Calculated properties

rutile vanadium(IV) oxide
functional: PET-OMat-S (machine-learned potential)
remark: doubtful: it relaxed to a cell whose proportions differ from the given one's by over 8%; without LO-TO splitting
top optical phonon: 772 cm-1
measured: VO2 (low-temperature phase, P21/c): highest zone-centre phonon = 710 cm⁻¹ (infrared-active, E perpendicular to a_m, infrared spectroscopy)

ordered K$_{0.5}$Na$_{0.5}$MgAs (space group P4mm, No. 99)
functional: rMGGAC
remark: doubtful
hole mass (harmonic mean over directions): 0.531 m_e

Pb3SnSeTe3 (space group P4/mmm)
functional: DFT-HSE06
remark: without LO-TO splitting
top optical phonon: 121 cm-1

ordered HfSi$_{0.5}$Ge$_{0.5}$ (space group Pmn2$_1$, No. 31)
functional: DFT-PBEsol
density of states within about 0.4 eV of the Fermi level: 0.265 states/eV per atom
shear modulus (Hill average): 89.40 GPa
Young's modulus (Hill average): 223.9 GPa
highest zone-centre vibration of the computed cell: 359.2 cm⁻¹
energy of mixing from HfSi and HfGe in the Pnma structure: 10.66 meV/atom
Poisson's ratio (Hill average): 0.252

SrCaSn2Te2S2 (space group P2/m)
functional: DFT-HSE06
remark: doubtful: the cell and its end members may not have kept one structure
energy of mixing from SrCaSn2Te4 and SrCaSn2S4 in the P2/m structure: 115.4 meV/atom

LaCoNiAs$_2$ (space group I$\bar{4}$m2, No. 119), under uniaxial strain of -2% in the [001] direction
functional: PBEsol+DMFT
largest lasting moment of a d shell in the paramagnet: 0.442 μB
largest instantaneous moment of a d shell: 1.414 μB
mass enhancement of the quasiparticles: 1.551

GaAl$_5$P$_5$Sb (space group P3m1, No. 156)
functional: mBEEF
energy of formation: -0.60 eV/atom

zinc-blende InP (space group F-43m), +1.2% shear strain between [110] and [001]
functional: Vashishta (force field)
energy relative to the unstrained cell: 0.421 meV/atom
shear stress: 0.445 GPa

Hf$_2$ZrC$_3$ (space group I4/mmm, No. 139)
functional: DFT-PBEsol
resistivity times mean free path, ρλ (along c): 31.22 10⁻¹⁶ Ω m²

ScTiInAl (space group I4/mmm, No. 139)
functional: WC
net moment: 0.34 μB/atom

Cu$_2$InBS$_4$ (space group I$\bar{4}$, No. 82)
functional: vdW-DF2
theoretical band gap: 0.61 eV

BiGaO3 (space group Cm), -1% biaxial strain in the (001) plane
functional: DFT-r2SCAN
volume: 12.9 Å³/atom

K3SbS3 (space group R3m)
functional: DFT-PBEsol
static permittivity: 8.7

CrFe4Co (space group F-43m)
functional: DFT-r2SCAN
volume: 12.5 Å³/atom

ordered In$_{0.4}$Al$_{0.6}$As$_{0.2}$P$_{0.8}$ (space group R3m, No. 160)
functional: DFT-HSE06
theoretical smallest direct gap: 2.413 eV
hole mass (harmonic mean over directions): 0.295 m_e

Cu$_2$ZnGeTeSe$_3$ (space group P1, No. 1)
functional: SevenNet-l3i5 (machine-learned potential)
bulk modulus: 57 GPa

AlB2N3 (space group P3m1), +1% biaxial strain in the (11-20) plane
functional: evGW0@r2SCAN
theoretical band gap: 4.72 eV

TaSi (space group I41md)
functional: TM
volume: 16.7 Å³/atom

Hf$_6$O (space group P$\bar{3}$1m, No. 162)
functional: PET-OMAD-S (machine-learned potential)
lowest optical phonon at the zone centre (negative if imaginary): 86.80 cm⁻¹

Cs2MgH4 (space group I4/mmm)
functional: r2SCAN+SOC
theoretical band gap: 3.51 eV

LiAgAl$_2$TeSe$_3$ (space group Cm, No. 8)
functional: PET-OMat-S (machine-learned potential)
energy of formation: -0.75 eV/atom

LaPdAu$_2$ (space group R3m, No. 160)
functional: SevenNet-l3i5 (machine-learned potential)
shear modulus (Hill average): 13.82 GPa
Young's modulus (Hill average): 39.20 GPa
elastic constant C11: 115.8 GPa
elastic constant C12: 90.18 GPa
elastic constant C13: 61.08 GPa
elastic constant C33: 87.42 GPa

Si$_3$C (space group C2/m, No. 12)
functional: optB86b-vdW
density of states within about 0.2 eV of the Fermi level: 0.257 states/eV per atom

GaAlN2 (space group R3m), +1% biaxial strain in the (10-10) plane
functional: DFT-r2SCAN
strain normal to the (10-10) plane: -0.599 %